{"formula": "rhombohedral Li4Au2GaPb", "sg": "R3m, No. 160", "case": "-2% biaxial strain in the (10-10) plane", "xc": "PBE", "calculated energy band gap [eV]": 0.00}